formula, symmetry, case, method, remark, result
wurtzite AlN, -, "Ag_Al, charge -1, spin 1/2, about C3v symmetry, nucleus: N with 3 Al at 1.81 to 1.84 Å and 1 Ag at 2.18 Å, 3.49 Å from the atom with the most spin, mean of 3 alike", DD-PBE0 on HSE06 geometries, -, ¹⁴N Fermi contact hyperfine constant 3.03 MHz; ¹⁴N anisotropic hyperfine constant b (A∥ = a + 2b) 3.51 MHz; ¹⁴N NQCC 1.02 MHz; spin-up minus spin-down electron count in the atom's Voronoi cell 0.065 electrons
galena (PbS), "Fm-3m, No. 225", "W_Pb, Δμ_i = 0 for all elements, relative to the elemental phases", HSE06, a hybrid suits this metal reservoir poorly; not checked against measurements, "defect formation energy with E_F halfway between the VBM and CBM 1.62 eV; stable charge state q at midgap E_F 2 e; formation energy (charge +4, Fermi level at VBM) 0.24 eV; formation energy (charge +3, Fermi level at VBM) 0.47 eV; formation energy (charge +2, Fermi level at VBM) 0.82 eV; formation energy (charge +1, Fermi level at VBM) 1.35 eV"